First-principles data

crystal	symmetry	theory	remark	energy of mixing ΔE_mix (reference states: ZrSiO4 and ZrPbO4, both in space group I41/amd) [meV/atom]
Zr2PbSiO8	I-4m2	SevenNet-l3i5 (machine-learned potential)	doubtful: the cell and its end members may not have kept one structure	64.89